Simulation summary

## gas-phase reaction SnH3(NMe2) → SnH3 + NMe2
PBE0-D3(BJ) results
remark: not checked against measurements
bond dissociation enthalpy (BDE) at 298 K: 236.8 kJ/mol
ΔS(298 K, 1 bar) for the reaction: 169 J/(mol K)

## reaction cyclo[CH2CHCHCHCHCH]* → C6H6* + H* on Si-terminated C49-TiSi2(021) (axes a < c < b)
harmonic transition-state theory on optB88-vdW//rev-vdW-DF2 results
remark: the same calculation in rev-vdW-DF2 missed its lab check on barriers
300 °C reverse rate constant per site at unit coverages, log10(k/s⁻¹): 2.2

## a-Al2O3 surface at a coverage of 7.2 OH/nm², band of the symmetric Si-C stretch of CH3 bonded to Si (mixed with the motion of the slab's own bonds; rock of CH3 bonded to Si; one mode per cell) at the reacting site after the step O-H* + SiMe3(NMe2) → O-SiMe3* + HNMe2, 1.1 nm² cell
rev-vdW-DF2 results
remark: such values missed their lab check in r2SCAN+rVV10; one small patch, and a learned potential made the glass; the product may have lower forms
harmonic normal-mode frequency: 634 1/cm

## aqueous-phase reaction between HF and Si(NH2)2(NHSiH3)2 forming SiH3(NH2) and SiF(NH2)2(NHSiH3), undissociated molecules at 1 mol/L in pure water, no explicit solvent
ωB97M-V/C-PCM//B3LYP-D4 results
remark: checked against only a few measurements
change in Gibbs energy on reaction at 25 °C: -83.5 kJ/mol

## F atom loss from gaseous RuF3Cl to form RuF2Cl
CCSD(T)//ωB97X-D3(BJ) results
remark: not checked against measurements; some of this molecule's thresholds have a large triples correction; a ground state's spin is unsure
bond dissociation energy at 0 K: 3.17 eV

## low-density amorphous InGaZnO4 (5.53 g/cm³), O atom (bonded to 2 Ga and 1 Zn; 3.85 Å from the defect) at an O vacancy (charge 0; the missing O was bonded to 1 In, 1 Ga and 2 Zn; nearest metals In at 1.9 Å, Zn at 2.0 Å, Zn at 2.2 Å, Ga at 2.3 Å and Zn at 3.6 Å)
DFT-r2SCAN results
remark: such values missed their lab check; a learned potential made the glass
C_Q (e²qQ/h) of ¹⁷O: 4.58 MHz
asymmetry ηQ of the quadrupole coupling tensor: 0.43

## Si2CN4 (Aea2), Cl on N's site, on the 8b site with 1 C neighbours at a mean 1.21 Å
DFT-r2SCAN results
net atomic charge of Cl from Bader analysis, defect charge state +2: 0.18 e
net atomic charge of Cl from Bader analysis, defect charge state 0: -0.79 e

## one Mo atom on a free-standing 1H-WSe2 sheet with an O impurity on one Se site of the upper surface, where it lands from above
r2SCAN+rVV10 results
remark: this method missed its lab check
z − z_mid, with z_mid the mid-plane of the sheet: 3.34 angstrom

## a free-standing (110) film of 12 cation layers cut from tetragonal (P42/nmc) HfO2, indexed on a 3.6 × 3.6 × 5.2 Å cell, bare
PBEsol on r2SCAN+rVV10 geometries results
remark: not checked against measurements; it may have no barrier to the lower form; only metastable
specific surface energy (mean of both faces): 1.7 J/m^2
total energy relative to the bulk m-phase (P21/c): 363.7 meV per cation
vacuum-level difference ΔE_vac between the two sides (absolute value): 0.01 eV

## MoHCp adsorbed on Si-terminated tetragonal MoSi2(112)
rev-vdW-DF2 results
net charge of the adsorbed species by Bader analysis: 0.07 e
work function change upon adsorption at one adsorbate per 1.24 nm²: -0.71 eV
highest harmonic wavenumber of the adsorbate: 3148 1/cm

## gas-phase reaction Ge(allyl)Cl3 → GeCl3 + allyl
CCSD(T)//PBE0-D3(BJ) results
remark: not checked against measurements; the program warned about an electronic state
bond dissociation enthalpy (BDE) at 298 K: 274.5 kJ/mol

## amorphous mixed oxide of indium, gallium and zinc in the atomic proportions 5:1:3, In atom (bonded to 5 O at 2.06 to 2.27 Å), defect-free, quenched sample 2
LAK on r2SCAN geometries results
remark: such values missed their lab check, which had only other elements; a learned potential made the glass
¹¹⁵In nuclear quadrupole coupling constant (C_Q): 215 MHz

## splitting of surface-bound MoO2N into surface-bound MoON and one oxygen adatom on the (001) face of beta-Mo2N terminated by molybdenum and nitrogen
optB88-vdW//rev-vdW-DF2 results
remark: this method puts whole depositions too far uphill
reaction energy with each species adsorbed separately: 0.72 eV

## w-aluminium nitride, Hf_Al-O_N associate, in its lowest form at each charge
DFT-r2SCAN results
remark: not checked against measurements
relaxation volume at charge -1, Fermi level at the top of the valence band: 12.9 Å3
relaxation volume for q = -1, EF at the CBM: 6.1 Å3
∂E^f/∂ε_biax, (001) plane, tensile ε > 0, q = -1, EF = VBM: -345 meV/%
strain derivative of the defect formation energy for uniaxial stress along [100] (tensile strain positive), charge state -1, EF at the VBM, minimum over defect orientations: -135 meV/%
max. dE_f/dε over orientations (uniaxial stress ∥ [100], tensile ε > 0, q = -1, EF = E_VBM): -117 meV/%

## pristine TiN(100), benzoic acid adsorbed, 1.16 nm² cell
r2SCAN+rVV10 results
remark: not checked against measurements
adsorption energy for molecular (undissociated) adsorption, negative if favourable: -1.88 eV

## cyclo[CCCH2CHCHCHCH2CH](ads) + O(ads) → cyclo[CCCH2CHCHCCH2CH](ads) + OH(ads) on Rh(211)
harmonic transition-state theory on r2SCAN+rVV10//rev-vdW-DF2 results
remark: the same calculation in rev-vdW-DF2 missed its lab check on barriers; the slab's lower magnetic state isn't used
log10 of the forward rate coefficient in s⁻¹ per surface site at 200 °C, for unit coverages of the reactants: -7.6
log10 of the forward rate coefficient in s⁻¹ per surface site at 300 °C, for unit coverages of the reactants: -4.0
log10 of the forward rate coefficient in s⁻¹ per surface site at 400 °C, for unit coverages of the reactants: -1.5
300 °C reverse rate constant per site at unit coverages, log10(k/s⁻¹): -3.2

## surface decomposition of SiBr3Cl* to SiBr3* + Cl* on the Si termination of Mo3Si(110)
r2SCAN+rVV10//rev-vdW-DF2 results
remark: the same calculation in rev-vdW-DF2 missed its lab check; DFT didn't follow the whole path
activation energy from the adsorbed reactant: 0.29 eV
transition-state energy referenced to the vapour-phase reactant: -0.37 eV

## Mo at the Σ5 symmetric tilt grain boundary on the (210) plane with [001] tilt axis in fcc Cu, substituting on the most open Cu site, one solute atom per 0.86 nm²
DFT-r2SCAN results
remark: this method missed its lab check
impurity segregation energy with respect to the substitutional position in bulk Cu (negative = attractive): -0.39 eV

## rutile TiO2 (P42/mnm), Cu on Ti's site, charge -2, spin 1/2, about C2h symmetry, nucleus: O with 2 Ti at 1.85 to 1.94 Å and 1 Cu at 1.97 Å, 1.97 Å from the atom with the most spin, mean of 2 alike
DFT-HSE06 results
¹⁷O hyperfine coupling (Axx + Ayy + Azz)/3: -41.3 MHz
axial component of the ¹⁷O hyperfine tensor, (A∥ − A_iso)/2: -10.9 MHz
¹⁷O NQCC: 2.30 MHz
asymmetry of the EFG tensor: 0.89
atomic spin population (Voronoi partitioning): 0.062 electrons
PAW-sphere s spin population of the atom: 0.005 electrons

## PtSi in the amorphous state, melt-quenched, atoms at rest
LDA + Kubo-Greenwood on PBEsol geometries results
remark: the same calculation in r2SCAN missed its lab check on glasses; a learned potential made the glass
residual resistivity ρ0: 204 μΩ·cm

## V_O + 2H near the interface of a-Al2O3 on bixbyite In2O3(001), 7.3 Å into the bixbyite In2O3 from interface 1
DFT-r2SCAN results
remark: one site in one model; the passivant doesn't stay bonded at the defect; an unsure charge correction; not checked against measurements
binding energy (positive if bound) relative to 2 free H atoms (Fermi level at the VBM of bixbyite In2O3): 7.97 eV
binding energy (positive if bound) relative to 2 free H atoms (Fermi level at mid-gap of bixbyite In2O3): 6.30 eV

## amorphous SiO2 with 4.1×10¹⁴ OH/cm², RuO4 adsorbed on a full inhibitor layer of butylphosphonic acid (bound by BuPO3H2 + OH* → PC4H10O3* + H2O; 3.4 per nm²), 1.45 nm² cell
transition-state theory on optB88-vdW//r2SCAN+rVV10 results
remark: not checked against measurements; one patch of a glass that a learned potential made; the slab has a lower form; with estimated vibrations
Arrhenius activation energy of molecular desorption at 250 °C: 0.52 eV
decadic logarithm of the molecular desorption rate constant in s⁻¹ at 150 °C: 9.2
decadic logarithm of the molecular desorption rate constant in s⁻¹ at 250 °C: 10.4
decadic logarithm of the molecular desorption rate constant in s⁻¹ at 350 °C: 11.2

## amorphous In-Ga-Zn oxide (In:Ga:Zn = 2:1:1), O atom (bonded to 3 In; 3.81 Å from the defect) at an O vacancy holding one H (charge -1; as H on metal; the missing O was bonded to 3 In and 1 Zn; nearest metals In at 2.0 Å, In at 2.1 Å, Zn at 2.3 Å, In at 2.5 Å and Zn at 3.3 Å)
LAK on r2SCAN geometries results
remark: such values missed their lab check; a learned potential made the glass; it may ionize in a larger cell; metals trap two of the electrons, and in HSE06 such forms are almost never as stable as charge +1; includes a lasting rearrangement of the glass
C_Q (e²qQ/h) of ¹⁷O: 3.41 MHz

## TiSi in the amorphous state, melt-quenched, atoms at rest
PBEsol + Kubo-Greenwood results
remark: the same calculation in r2SCAN missed its lab check on glasses; a learned potential made the glass
residual resistivity ρ0: 197 μΩ·cm